We ran harmonic transition-state theory on RPBE//rev-vdW-DF2 on the decomposition of surface-bound CH3N to surface-bound CH2N and hydrogen adatom on Ru(10-11) and found that its log10 of the forward rate constant in s⁻¹ (200 °C) is 5.0, its log10 of the forward rate constant in s⁻¹ (300 °C) is 6.3, its log10 of the forward rate constant in s⁻¹ (400 °C) is 7.3 and its log10 of the backward rate constant in s⁻¹ (300 °C, per site at unit coverages) is 7.3.
We ran PBEsol on HSE06 geometries on a vacant nitrogen site adjacent to a vacant boron site in c-boron nitride (charge +2, spin 1, about C3v symmetry, nucleus: B with 4 N at 1.56 to 1.57 Å, 2.9 Å from the atom with the most spin, mean of 3 alike) and found that its isotropic ¹¹B hyperfine coupling a is -0.93 MHz, its axial ¹¹B hyperfine coupling b (A∥ = a + 2b) is 0.34 MHz, its quadrupole coupling eQVzz/h of ¹¹B is 0.08 MHz and its net spin on the atom (in its Voronoi cell) is -0.001 electrons.
When Ag on Ge's site in zinc-blende GeSi [F-43m] is calculated with DD-RSH-CAM, the highest stable charge is 1 e.
We ran transition-state theory on rev-vdW-DF2//r2SCAN+rVV10 (no better than guessing on published processes) on the initial uptake of bis(2,4-dimethylpentadienyl)ruthenium with no inhibitor on clean molybdenum (110) versus OH-terminated amorphous SiO2 (4.1 OH/nm²) (precursor pressure of 10 Pa) (remark: this method missed its lab check on sticking probabilities; first steps on ideal surfaces, not a film's selectivity; one patch of a glass that a learned potential made; the slab has a lower form; this approach missed its lab check on selectivity; uptake on Mo(110) may be too high; uptake on SiO2 is rough) and found that its log10 of the uptake rate on Mo(110) over that on SiO2 (150 °C) is 9.5, its log10 of the uptake rate on Mo(110) over that on SiO2 (250 °C) is 8.4 and its log10 of the uptake rate on Mo(110) over that on SiO2 (350 °C) is 7.9.
When the gas-phase dissociative ionization e⁻ + SnI4 → SnI3⁺ + I + 2 e⁻ is calculated with B2GP-PLYP-D3(BJ)//ωB97X-D3(BJ) (remark: not checked against measurements), the thermochemical threshold energy at 0 K is 9.93 eV.
We ran PBEsol ΔSCF on r2SCAN+rVV10 geometries on a C atom (in CH3O; bonded to 3 H and O) of reacted MeOH (split into CH3O (on Mo) and H (on Mo)) on adsorbate-free Mo (110) facet (0.89 nm⁻² coverage) (remark: other products may be lower) and found that its core-level C 1s binding energy (from the Fermi level, calibrated to one measured line) is 286.19 eV.
We ran LDA on r2SCAN+rVV10 geometries on a vacuum-separated ZrO2 (010) slab containing 4 cation planes and constructed from the non-centrosymmetric orthorhombic structure (space group Pca2_1) (polar c axis, 2 O replaced with F (2 F per O) on each face of a 27 Å² surface cell) (remark: not checked against measurements; it may have no barrier to the lower form; only metastable) and found that its surface energy (mean of both faces, relative to the crystal and free HF and H2O at 0 K) is -1.04 J/m2, its energy relative to the bulk monoclinic (P21/c) phase and free HF and H2O at 0 K is -393.9 meV per cation, its energy change from the bare film (per O replaced by 2 F, taking up HF and giving off H2O, negative if favorable) is -2.466 eV and its magnitude of the difference between its faces' vacuum levels is 1.63 eV.
We ran PBEsol ΔSCF on r2SCAN+rVV10 geometries on a C atom (bonded to H and 2 C, and to Hf of the surface) of intact adsorbed MgCp2 on OH-terminated m-HfO2(-111) (terminal OH: 2.3 nm⁻², bridging OH: 2.3 nm⁻²) (0.76 nm⁻² coverage) (remark: its lab check passed, but had no case like this; partly dissociated, with a bond stretched by over 18%) and found that its core-level C 1s binding energy (from the vacuum level of the adsorbate-free surface, calibrated to one measured line) is 288.57 eV.
We ran DFT-PBEsol on Al randomly substituted for Ti in hexagonal titanium (Ti) [P63/mmc, hexagonal] (N_defects/N_sites = 6.2/100) and found that its density of states at the Fermi level is 0.95 states/(eV atom).
When a free-standing (110) film of 6 cation layers cut from tetragonal (P42/nmc) Hf0.5Zr0.5O2 (indexed on a 3.6 × 3.6 × 5.2 Å cell, Hf and Zr in alternate planes, with 2 HF taken up on each face per 26 Å² cell) is calculated with HSE06 on r2SCAN+rVV10 geometries (remark: not checked against measurements; it may have no barrier to the lower form; sensitive to the arrangement of H; only metastable; the k-mesh can miss a band edge), the ionisation energy (mean of both faces) is 8.28 eV, the electron affinity (mean of both faces) is 2.17 eV and the calculated band gap (counting any surface states) is 6.11 eV.
We ran DD-r2SCAN on tungsten replacing indium adjacent to lithium replacing zinc in monoclinic indium gallium zinc oxide (InGaZnO4) [P2/m, monoclinic] (cation-ordered cell, minimum-energy defect configuration for every charge state) (remark: not checked against measurements) and found that its transition level above valence band (+1/0) is 3.41 eV, its pressure coefficient of the transition level's height above the valence band (+1/0) is -13 meV/GPa and its pressure coefficient of the transition level's depth below the conduction band (+1/0) is 36 meV/GPa.
When aqueous-phase scission of the gallium–phosphorus bond in Ga(OH)2(H2O)-PH2 (a molecular model for GaP) by HF (2 additional explicit waters, etchant concentration 1 mol/L, via initial coordination of the entering group to the metal) is calculated with PBE0-D3(BJ)/SMD//B3LYP-D4 (remark: this method missed its lab check; in ωB97M-V/SMD it lies below a neighboring minimum, so is no barrier from that side; includes the metal's uptake of water; the metal may hold too few waters), the Gibbs energy of the third transition state relative to the separated reactants (Ga-P breaks, 25 °C) is -8.4 kJ/mol.